Computed values

crystalline SnF4 (space group I4/mmm), etch reaction SnF4(s) + NH3(g) → SnF3(NH2)(g) + HF(g)
functional: r2SCAN+rVV10
overall reaction energy per removed atom: 2.46 eV